Calculated properties

tetragonal B1 P1 Ru2 Sr1 in I4mm, no. 107 by DFT-r2SCAN => unscreened intraband plasma energy 2.62 eV, minimum unscreened ħω_p over polarizations 1.56 eV, lowest-energy plasmon 16.36 eV, solar absorptivity of the opaque material 56 %, T_vis of a 10 nm film 35 %, spectral width of the hyperbolic regime 0.00 eV
orthorhombic Ba1 La2 Te4 in Pnma, no. 62 by r2SCAN+rVV10 => average QTAIM atomic volume of Ba 28.9 Å^3, average QTAIM atomic volume of La 23.9 Å^3, average QTAIM atomic volume of Te 46.5 Å^3
orthorhombic Au2 Pd3 Sc1 in Cmmm, no. 65 by DFT-r2SCAN => worst-axis resistivity scaling figure of merit ρ_0 × λ 25.3 ×10⁻¹⁶ Ω m²
monoclinic C12H16INO2S in P2_1, no. 4 by r2SCAN+rVV10 => electron effective mass m* 3.50 m₀
monoclinic La3 Pt2 Si4 in C2/m, no. 12 by DFT-r2SCAN => N_5d(E_F) of La in states/(eV·La atom) 0.58, N_4f(E_F) of La in states/(eV·La atom) 0.064, N_5d(E_F) of Pt in states/(eV·Pt atom) 0.24, N_3p(E_F) of Si in states/(eV·Si atom) 0.31
rhombohedral Au2 Pd1 in R-3m, no. 166 by DFT-r2SCAN => absorptive part of the interband relative permittivity at 0.5 eV 28, absorptive part of the interband relative permittivity at 0.75 eV 31, absorptive part of the interband relative permittivity at 1 eV 37, absorptive part of the interband relative permittivity at 1.25 eV 29, absorptive part of the interband relative permittivity at 1.5 eV 21, absorptive part of the interband relative permittivity at 2 eV 14
C8H4ClNO2Te in P21/c by r2SCAN+rVV10 => mean Bader charge on carbon atoms 0.15 e, mean Bader charge on hydrogen atoms 0.12 e, mean Bader charge on oxygen atoms -0.91 e, mean Bader charge on nitrogen atoms -0.40 e, mean Bader charge on tellurium atoms 1.18 e, mean Bader charge on chlorine atoms -0.61 e
rhombohedral Mg6 Sb5 in R-3c, no. 167 by r2SCAN+rVV10 => worst-axis resistivity scaling figure of merit ρ_0 × λ 40.4 ×10⁻¹⁶ Ω m²
orthorhombic Al10 Ca1 Ni2 in Cmcm, no. 63 by DFT-r2SCAN => V/N 15.7 Å^3/atom
BaRh4Ge6 in I-42m by DFT-r2SCAN => average imaginary part of the interband relative permittivity (800–2500 nm) 16
Sc2Zr2Rh3 in R-3m by DFT-r2SCAN => DOS at the Fermi level 0.49 per eV per atom
tetragonal Co1 Fe1 Si2 Sr1 in I-4m2, no. 119 by DFT-r2SCAN => shortest Co–Si distance 2.26 Å, shortest Fe–Si distance 2.26 Å, shortest Sr–Si distance 3.25 Å
Lu2Mn2O7 in Fd-3m by r2SCAN+U => bulk modulus B 216 GPa
cubic Co1 Cu1 Hf1 Ti1 in F-43m, no. 216 by DFT-r2SCAN => magnetization M 0.03 Bohr magnetons per atom
inverse spinel nickel gallate in P4_122, no. 91 by r2SCAN+U => number of 3d electrons per nickel atom in filled states 8.2, band center ε_3d − E_VBM of occupied Ni states -2.31 eV, number of 4s electrons per gallium atom in filled states 0.5, band center ε_4s − E_VBM of occupied Ga states -6.34 eV, number of 4p electrons per gallium atom in filled states 0.7, band center ε_4p − E_VBM of occupied Ga states -4.31 eV
rhombohedral Br6 Rb2 Sc1 Tl1 in R-3, no. 148 by r2SCAN+rVV10 => V/N 35.7 Å^3/atom